Computed values

LAK predicts that the (100) surface of In3Ga2P5 (I-4m2) (8.0 Å film) (remark: doubtful: it includes the strain energy of another functional's geometry) has a surface energy per unit area of 0.8 J m⁻².

PBEsol predicts that the (110) surface of Pd8Au2Te (C2/m) (3.9 Å film) has a surface energy per unit area of 1.7 J m⁻².

r²SCAN+D4 gives GaAl4As5 (I-4m2) a reciprocal of the direction-averaged inverse hole effective mass of 0.244 m₀.

PBEsol gives monoclinic In₂GaP₃ (Cm) a GH of 36.32 GPa, a Young's modulus E in the Hill approximation of 93.09 GPa, a polycrystalline Poisson's ratio ν (Hill average) of 0.282 and a Vickers hardness HV from an empirical formula of 5.484 GPa.

r2SCAN gives a neutral fluorine vacancy (V_F) in tetragonal BaSrCu₂S₂F₂ (P4mm) (32-atom host supercell, chemical potentials taken from the elemental phases) a defect formation energy of 6.7 eV.

r2SCAN predicts that a (101̄0) slab of hexagonal ScAu₅ (P6̄2m) (8.6 Å thick layer) has a surface energy per unit area of 1.0 J m⁻².

rMS-RPBEl gives a neutral aluminum vacancy (V_Al) in cubic MnFe₂Al (F4̄3m) (32-atom host supercell, chemical potentials taken from the elemental phases) (remark: doubtful: it includes the strain energy of another functional's geometry) a defect formation energy of -0.6 eV.

PBEsol+DMFT gives a neutral Hf vacancy in HfMn4Ga (F-43m) (24-atom cell) a max. long-lived d moment (PM state) of 1.220 μ_B and a largest equal-time local magnetic moment of any d shell of 2.364 μ_B.

r2SCAN predicts that a (100) slab of tetragonal SrCuRhSb₂ (P4/nmm) (4.5 Å thick layer) (remark: doubtful) has an E_vac − EF of 3.5 eV.

r2SCAN gives tetragonal YCo₂Si₂ (I4/mmm) a density of states within about 0.2 eV of the Fermi energy of 0.474 states/eV per atom.

rMS-RPBEl predicts that a neutral sulfur-on-selenium antisite defect (S_Se) (site 2 of 5) in a sheet of NbMo₂SSe₅ (27-atom supercell) has an E_vac − EF of 5.4 eV.

MACE-MPA-0 (machine-learned potential) predicts that rhombohedral MgCu₂Se₂ (R3̄m) has a ΔEf of -0.5 eV atom⁻¹.